DFT results

According to GGA-PBEsol, ordered Si0.5Ge2.5P4 (Pm) has an average nearest-neighbor distance at the 3-coordinate P site of 2.341 Å. At the GGA-PBE level, LiPSe2 (Cc) shows an average nearest-neighbor distance at the 3-coordinate P site of 2.327 Å. According to GGA-PBE, ordered Si2.5Ge0.5P4 (Cc) has an average nearest-neighbor distance at the 3-coordinate P site of 2.285 Å.